bare W(110) versus amorphous Si3N4 with 4.3 NH2 and 4.3 NH per nm², initial uptake of MoO2Cl2 after the inhibitor dichlorodimethylsilane (100 Pa; a full layer wherever it stays), precursor at 10 Pa; transition-state theory on r²SCAN+rVV10 (no better than guessing on published processes) (remark: this method missed its lab check on sticking probabilities; first steps on ideal surfaces, not a film's selectivity; one patch of a glass that a learned potential made; the slab has a lower form; this approach missed its lab check on selectivity; uptake on W(110) may be too high); log10 of the uptake rate on W(110) over that on Si3N4 (250 °C) 10.1; log10 of the uptake rate on W(110) over that on Si3N4 (400 °C) 9.1; log10 of the uptake rate on W(110) over that on Si3N4 (550 °C) 8.4